Within DFT-PBEsol, GeNb2O6 in R3 is found to have a conduction-band effective mass of 2.78 m₀. Within PBE+D3, Al3PAs2 in Imm2 (remark: doubtful) is found to have a conduction-band effective mass of 0.32 m₀. HfZr2SiO8 in Pmmm was studied in rSCAN, where its conduction-band effective mass equals 0.60 m₀. MoSSe in P-6m2 (+2.4% biaxial strain in the (0001) plane) was studied in PBE+D3(BJ) (remark: doubtful: the gap is so narrow that the bands may be inverted), where its conduction-band effective mass equals 0.59 m₀. LaScSi2O7 in C2 was studied in DFT-PBEsol, where its conduction-band effective mass equals 2.15 m₀. Within DFT-PBEsol, Pb2HfSnO6 in Pmm2 is found to have a conduction-band effective mass of 0.34 m₀. Within DFT-PBE, Mg2TiGeO6 in R3 (-2% biaxial strain in the (0001) plane) (remark: doubtful: the differences between the cells may be largely numerical noise or rounding) is found to have a conduction-band effective mass of 1.52 m₀. Within DFT-r2SCAN, SnTiO3 in Amm2 (at 5 GPa) is found to have a conduction-band effective mass of 0.96 m₀. ZrGeSi2O8 in C2/m (at 4 GPa) was studied in AM05, where its conduction-band effective mass equals 1.00 m₀. HfZrCl8 in P2 (-0.75% biaxial strain in the (001) plane) was studied in DFT (LDA) (remark: doubtful), where its conduction-band effective mass equals 5.80 m₀. Within DFT-PBEsol, Tl3Cu5O4 in Cm (remark: doubtful: the gap is so narrow that the bands may be inverted) is found to have a conduction-band effective mass of 0.35 m₀. Within WC, GaBN2 in P3m1 is found to have a conduction-band effective mass of 0.36 m₀. Within DFT-PBEsol, Hf2ZrTiO8 in Pmm2 (+2% biaxial strain in the (001) plane, other dimensions held) is found to have a conduction-band effective mass of 1.28 m₀. Within DFT-PBE, Ba2LaNbS6 in C2/m (+1.6% biaxial strain in the (001) plane) is found to have a conduction-band effective mass of 0.51 m₀. GaInO3 in R3c was studied in AM05, where its conduction-band effective mass equals 0.17 m₀. TiGeO4 in Pnc2 (on the lattice of SnGeO4) was studied in DFT-PBEsol, where its conduction-band effective mass equals 1.23 m₀. Li2CdSiTe4 in I-4 (+4.5% shear strain between [100] and [001]) was studied in PW91 (remark: doubtful), where its conduction-band effective mass equals 0.60 m₀. SnGe2Se2Te in P3m1 was studied in DFT-r2SCAN, where its conduction-band effective mass equals 0.33 m₀. Within DFT-PBE, Al3PAsSb in Imm2 (remark: doubtful) is found to have a conduction-band effective mass of 0.18 m₀. Within DFT (LDA), K2SnBr6 in Fm-3m (at 2 GPa) is found to have a conduction-band effective mass of 0.19 m₀. RbBiO2 in R-3m was studied in DFT-PBEsol, where its conduction-band effective mass equals 0.33 m₀. Within DFT-PBEsol, LaYH6O6 in P-6 (+1.2% biaxial strain in the (0001) plane) is found to have a conduction-band effective mass of 0.55 m₀. ordered MoS0.5Se1.5 in P-3m1 was studied in GFN1-xTB (tight binding) (remark: doubtful: it relaxed to a cell whose proportions differ from the given one's by over 8%), where its conduction-band effective mass equals 1.03 m₀. ordered PbZr0.5Ti0.5O3 in Pmm2 (+0.8% biaxial strain in the (001) plane) was studied in WC (remark: doubtful), where its conduction-band effective mass equals 0.97 m₀. Within PBE+D3(BJ), ordered InSe0.625S0.375 in Cm is found to have a conduction-band effective mass of 0.10 m₀. PbMgS2 in P3m1 was studied in mBJ, where its conduction-band effective mass equals 0.65 m₀. A free-standing 2D crystal of ordered Sn0.5Ge0.5Se (+2% biaxial strain in its plane) was studied in revTPSS (remark: doubtful), where its conduction-band effective mass equals 0.19 m₀. LiCuTa2O6 in R32 was studied in DFT-PBEsol, where its conduction-band effective mass equals 0.61 m₀. Within DFT-PBE, Sr2MgWO6 in I4/m (+1% uniaxial strain along [001]) (remark: doubtful) is found to have a conduction-band effective mass of 1.28 m₀. Within DFT-PBE, ordered CdS0.25Se0.25Te0.5 in Pm is found to have a conduction-band effective mass of 0.06 m₀. Within DFT-PBEsol, Zn3SeTe2 in P3m1 (+2% biaxial strain in the (0001) plane, other dimensions held) is found to have a conduction-band effective mass of 0.08 m₀. Within PBE+D3(BJ), Y2OSeTe in R3m is found to have a conduction-band effective mass of 0.46 m₀.